Q: What does DFT-HSE06 give for W-substitutional Ru in freestanding ML 2H-WS2 (remark: such values missed their lab check)?
A: The (0/-1) level relative to the valence band maximum is 2.18 eV, the (0/-1) level's depth below the conduction band minimum is 0.19 eV and the position of the 0/-1 defect transition level relative to E_vac is -3.94 eV.

Q: What does BEEF-vdW on rescaled rev-vdW-DF2 geometries give for Nb_Co in CoSi2(111) (Si-terminated, site depth 0.7 Å) (remark: the same calculation in rev-vdW-DF2 missed its lab check on pure metals; the thin clean slab is slightly more stable with its upper planes slid)?
A: The E_f(Nb_Co) vs. solid Nb and FM bulk Co is 1.19 eV and the E_seg (vs. equivalent site 3.8 Å deep, negative when this site is preferred) is -0.71 eV.

Q: What does ωB97M-V//r²SCAN+rVV10 give for the reaction C4H9S* → C4H8 + S* + H* at a full inhibitor layer of butanethiol (bound by BuSH + OH* → C4H9S* + H2O; 3.3 per nm²) on a-HfO2 slab with 6.7 surface OH per nm² (surface cell area 1.19 nm²) (remark: r2SCAN+rVV10 missed its lab check on layers' densities and losses; one patch of a glass that a learned potential made)?
A: The reaction barrier is 2.48 eV, the energy change of reaction, with the products still adsorbed is 1.06 eV, the ΔE_rxn to the separated products is 1.86 eV and the product desorption energy is 0.80 eV.

Task: estimate the PBEsol + Boltzmann transport with a constant relaxation time result for L12 TaIr3 in Pm-3m, #221 (relaxed using the r2SCAN functional) (remark: the same calculation in r2SCAN missed its lab check on Hall coefficients for a constant mean free path).
Answer: weak-field ordinary Hall coefficient at 295 K 2.63 ×10⁻¹⁰ m³/C

Task: estimate the ωB97M-V/SMD//B3LYP-D4 result for rupture of the Si–Ge linkage of SiH2(GeH3)-GeH3 (a molecular model of SiGe) on attack by HF together with HCl in water (3 additional explicit water molecules, 1 M preassociated etchant, direct pathway without adduct formation) (remark: this method missed its lab check).
Answer: relative Gibbs energy of the pre-reactive complex (25 °C, separated reactants as zero) 33.6 kJ mol⁻¹, free-energy barrier from the separated reactants at 25 °C for forming Si–F and breaking Si–Ge with 3 H transfers 116.1 kJ mol⁻¹ and Gibbs free energy change from the separated reactants to the product complex at 25 °C -46.6 kJ mol⁻¹

Q: What does transition-state theory on r²SCAN+rVV10 give for the etch step (*Si)GeHF2 → *SiH + GeF2(g) (GeF2 leaving) on Si(111), with one H on each top Si atom (1.15 nm² cell) (remark: this method missed its lab check on barriers)?
A: The log10 of the rate constant for crossing the barrier (in s⁻¹) at 25 °C is -17.9, the log10 of the rate constant for crossing the barrier (in s⁻¹) at 250 °C is -4.7 and the log10 of the rate constant for crossing the barrier (in s⁻¹) at 600 °C is 2.4.

Task: estimate the r²SCAN-D4//ωB97X-D3(BJ) result for the gas-phase dissociative electron attachment e⁻ + Si(NMe2)2(OH) → Si(NMe2)2 + OH⁻ (remark: not checked against measurements).
Answer: 0 K thermochemical threshold energy 1.99 eV

Task: estimate the DFT-r2SCAN result for an In atom (bonded to 6 O; 2.63 Å from the defect) at interstitial H (charge +1; as a hydroxyl; nearest metals Ga at 2.4 Å, Ga at 2.5 Å, In at 2.6 Å, In at 2.9 Å and In at 3.1 Å) in amorphous In-Ga mixed oxide with a molar In-to-Ga ratio of 1:2 (remark: such values missed their lab check, which had only other elements; a learned potential made the glass).
Answer: nuclear quadrupole interaction constant C_Q(¹¹⁵In) 209 MHz and quadrupolar asymmetry parameter ηQ 0.41

Task: estimate the HSE06 on r²SCAN geometries result for an In atom (neighbours O at 2.11, 2.16, 2.16, 2.17, 2.28 and 2.39 Å; nearest metal Ga at 3.06 Å; 2.95 Å from the defect) at interstitial H (charge 0; as H on metal; nearest metals Zn at 1.7 Å, Ga at 1.9 Å, In at 2.9 Å, Ga at 3.1 Å and In at 3.1 Å) in amorphous In-Ga-Zn oxide (In:Ga:Zn = 2:2:1) (remark: a learned potential made the glass; the structure isn't a minimum in HSE06; this method's Ga and In couplings were 30 to 70% too small in two measured radicals; the isotropic part lacks core polarization; this form is never the stable one in HSE06).
Answer: ¹¹⁵In hyperfine tensor average (Axx + Ayy + Azz)/3 -39.5 MHz, ¹¹⁵In HFCC (smallest-magnitude principal component) -38.7 MHz, principal hyperfine parameter Aii of ¹¹⁵In (second largest in magnitude) -39.0 MHz and A_max(¹¹⁵In) (hyperfine principal value of largest magnitude) -40.8 MHz

Task: estimate the RPBE ΔSCF on r²SCAN+rVV10 geometries result for a C atom (bonded to 2 H, N and C; C-N 1.43 Å, C-C 1.51 Å) of intact adsorbed SiH3(NEt2) on pristine RuAl (110) facet (adsorbed at an areal density of 1.00/nm²) (remark: its lab check passed, but had no case like this; at best metastable, as a reacted form is lower).
Answer: C 1s BE (vs. EF, one-point calibration to experiment) 285.36 eV

Q: What does r²SCAN-D4//ωB97X-D3(BJ) give for the gas-phase dissociative ionization e⁻ + AsH2(NCO) → AsH(NCO)⁺ + H + 2 e⁻ (remark: not checked against measurements)?
A: The 0 K thermochemical threshold energy is 11.49 eV.

Q: What does r²SCAN ΔSCF on HSE06 geometries give for a Ge atom (bonded to 3 Si at 2.42 to 2.43 Å and 1 Ge at 2.47 Å; 2.3 Å into the Si0.75Ge0.25 from the interface) in a stack of SiO2 on strain-relaxed Si0.75Ge0.25(001) (remark: atoms' shifts narrowly missed their lab check; one small model of the interface; the alloy is an ordered stand-in)?
A: The Ge 2p binding energy shift relative to the average inside the Si0.75Ge0.25 layer is 0.03 eV.

Task: estimate the ωB97M-V without VV10//ωB97X-D3(BJ) result for gaseous Ru(EtCp)Et (name: ethyl(ethylcyclopentadienyl)ruthenium).
Answer: dipole moment μ 0.67 D

Task: estimate the DFT-PBEsol result for B incorporated on the Ga sublattice in zincblende GaAs in F-43m, #216 (charge state q = 0).
Answer: B–As distance to the 4 nearest As neighbors 2.17 angstrom and spring constant along the B–As axis for each of the 4 nearest As atoms 4.5 eV/Å²

Q: What does r²SCAN+rVV10 give for a surface W atom (bonded to 10 W, and to N of the adsorbate; 0.1 Å above the adsorbate-free surface's top heavy atom) beside intact adsorbed pyridine on bare W(110) (coverage 0.88 per nm²)?
A: The minimum W–W bond length is 2.74 angstrom, the longest W–W bond length is 3.20 angstrom and the interatomic distance of the W-N bond (substrate to adsorbate) is 2.08 angstrom.

Q: What does r²SCAN + Boltzmann transport with a constant mean free path give for Zr3Cu2Zn in Fd-3m, #227 (relaxed using the r2SCAN functional) (remark: this method missed its lab check; the bands' parts of the mean Hall coefficient nearly cancel, so unequal scattering could change even its sign)?
A: The weak-field ordinary Hall coefficient at 295 K is -1.19 ×10⁻¹⁰ m³/C.

Q: What does RPBE//r²SCAN+rVV10 give for the reaction O-Zr(NMe2)3* + H2O → O-Zr(NMe2)2(OH)* + HNMe2 (co-reactant's ligand exchange; following O-H* + Zr(NMe2)4 → O-Zr(NMe2)3* + HNMe2; the grafted Zr is bonded to two O of the surface) on hydroxylated monoclinic ZrO2(-111) with 4.5×10¹⁴ cm⁻² bridging OH groups (1.33 nm² supercell) (remark: r2SCAN+rVV10 missed its lab check on barriers; a higher saddle may lie on the way; the barrier may be largely the molecule's release from another site)?
A: The Ea (relative to the adsorbed state) is 1.07 eV, the saddle-point energy relative to the separated reactants is 0.53 eV and the reverse barrier from the adsorbed products is 0.80 eV.

Task: estimate the DD-RSH-CAM result for Au incorporated on the Si sublattice in β-Si3N4 (remark: spin-orbit coupling matters here, and is left out; less sure for a partly filled d or f shell).
Answer: (+1/0) level relative to the valence band maximum 0.95 eV, (+1/0) level's depth below the conduction band minimum 5.93 eV, (0/-1) level relative to the valence band maximum 1.73 eV, (0/-1) level's depth below the conduction band minimum 5.15 eV, (-1/-2) level relative to the valence band maximum 2.87 eV and (-1/-2) level's depth below the conduction band minimum 4.01 eV

Task: estimate the LAK + Landauer transport result for the N impurity in the coherent twin boundary (Σ3 [1-10](111) symmetric tilt) of FCC Cu (interstitial solute, 3.01×10¹⁴ atoms/cm²) (remark: the same calculation in r2SCAN missed its lab check on pure metals' clean boundaries; may not be converged).
Answer: increase in resistance-area product over the clean boundary 0.518 fΩ m², ASR (area-specific resistance) 0.544 fΩ m², mean electron reflectance 37.7 % and area-normalised Landauer conductance, G/A 0.6940 ×10¹⁵ S/m²

Task: estimate the PBE0-D3(BJ) result for gaseous CoCp(C2H4)2.
Answer: molecular dipole moment 0.65 D, highest occupied molecular orbital eigenvalue, ε_HOMO -5.78 eV, computed HOMO/LUMO gap, ΔEH-L 5.23 eV, zero-point correction 510.9 kJ mol⁻¹, standard molar entropy at 298 K 411 J/(mol K) and wavenumber of the strongest IR-active mode in the harmonic approximation 3143 1/cm

Q: What does ωB97M-V/C-PCM//B3LYP-D4 give for H3PO4-mediated Si–N bond cleavage in the Si(OH)3-NHSi(OH)3 cluster model of SiN_x in water (3 extra explicit H2O, [etchant] = 1 M, associative pathway) (remark: this method missed its lab check; the change with temperature is unreliable; ωB97M-V's Si-N barriers are far below those from measured etch rates)?
A: The log10 of the Eyring rate constant per bond (s⁻¹) at 80 °C and 1 M etchant is 5.6 and the log10 of the Eyring rate constant per bond (s⁻¹) at 160 °C and 1 M etchant is 4.5.

Task: estimate the r²SCAN+rVV10 result for antiparallel BL HfS2 in the AbC AcB → AbC BaC sliding transition (out-of-plane pressure of 2 GPa, stacking labeled bottom to top, anions in uppercase) (remark: not checked against measurements).
Answer: FK-model line energy of a shear stacking boundary 0.950 eV/nm, energy per unit length of a tensile strain soliton (FK model) 1.481 eV/nm and tensile domain wall width (Frenkel-Kontorova model) 5.57 nm

Q: What does ωB97M-V/SMD//B3LYP-D4 with no outer waters give for Al(NO3)(H2O)5²⁺ (aq) (octahedral, singlet, ligand bound by 1 O; ligand, in any protonation state: nitrate)?
A: The IAO net charge q(Al) is 1.55 e, the IAO charge on the NO3 ligand is -0.66 e, the average IAO charge per water ligand is 0.22 e and the net atomic charge of the most positive H from IAO population analysis is 0.462 e.

Q: What does transition-state theory on PBE0-D3(BJ) give for the gas-phase reaction Ti(NEtMe)4 → Ti(NHMe)(NEtMe)3 + C2H4 (remark: not checked against measurements)?
A: The log10[k∞(200 °C)/s⁻¹] is -16.7, the log10[k∞(300 °C)/s⁻¹] is -11.5 and the log10[k∞(400 °C)/s⁻¹] is -7.8.

Q: What does r²SCAN-D4//rev-vdW-DF2 give for solid C8H18Cl4Si2 (SMILES CC(C)(C)[Si](Cl)(Cl)[Si](Cl)(Cl)C(C)(C)C) (crystalline molecular solid, P-1 symmetry, primitive-cell Z = 1) (remark: the same calculation in rev-vdW-DF2 missed its lab check on differences between like compounds)?
A: The static energy of sublimation ΔE_sub, phonons and molecular vibrations excluded is 84.3 kJ mol⁻¹, the molar sublimation enthalpy Δ_subH_m(298 K) is 80.0 kJ mol⁻¹ and the D4 contribution to ΔE_sub (static) is 59.1 kJ mol⁻¹.

Q: What does TASK give for a silicon monovacancy near the interface of SiO2 with the (110) face of silicon (d = 6.7 Å into Si from interface 1, 4 bonded Si neighbours) (remark: one site in one model; the same calculation in HSE06 missed its lab check)?
A: The disproportionation energy U_eff for 2 D^q → D^(q+1) + D^(q−1), q = 0 is 0.72 eV.

Q: What does transition-state theory on rev-vdW-DF2//r²SCAN+rVV10 give for the reaction tBuCOOH → O2CtBu* + H* (by O-H scission, opening one of the surface's Si-O bonds; tBuCOOH = pivalic acid) on methyl-functionalized amorphous SiO2 (model of SiOCH) with 2.8 Si-CH3/nm² and 1.4 OH/nm² (1.45 nm² supercell, gas pressure 10 Pa) (remark: this method missed its lab check on sticking probabilities; one patch of a glass that a learned potential made; the slab may have a lower form; with estimated vibrations)?
A: The log10(k/s⁻¹) from the adsorbed state at 250 °C is 1.6.

Q: What does a collision-limit estimate on ωB97M-V//PBE0-D3(BJ) give for the gas-phase reaction SiMe(OMe)3 → SiMe(OMe)2 + OMe (remark: not checked against measurements)?
A: The log10 k∞ (s⁻¹), upper bound, 200 °C is -37.4, the log10 k∞ (s⁻¹), upper bound, 300 °C is -27.5 and the log10 k∞ (s⁻¹), upper bound, 400 °C is -20.6.

Q: What does ωB97M(2) with measured sublimation enthalpies give for the reaction Ru(dmpd)2(g) + 28 N2O(g) → Ru(s) + 14 CO2(g) + 11 H2(g) + 28 N2(g) (dmpd: 2,4-dimethylpentadienyl) (remark: the same calculation in ωB97M-V missed its lab check)?
A: The 298 K reaction enthalpy is -81.88 eV.

Task: estimate the ωB97M-V//ωB97X-D3(BJ) result for gaseous MoH2Cl3⁺ (triplet, rearranged, cation of: trichlorodihydridomolybdenum) (remark: the singlet is spin-contaminated, so the true gap is probably about twice this).
Answer: Eel(S = 0) − Eel(S = 1) 0.30 eV

Q: What does HSE06-D3(BJ)//r²SCAN+rVV10 give for the reaction Zr* + 4 F* + 2 HBr(g) → Zr vacancy + ZrF2Br2(g) + 2 HF(g) at a top Zr atom (originally bonded to 6 F) on (-111) surface of β-ZrF4 (1.80 nm² supercell) (remark: r2SCAN+rVV10 missed its lab check on which materials etch)?
A: The energy of the overall reaction per atom removed is 2.66 eV.

Q: What does DFT-r2SCAN give for the coherent twin boundary through the anions on (111) in TiN in Fm-3m (remark: rough)?
A: The normal displacement across the fault (positive for expansion) is 0.12 angstrom.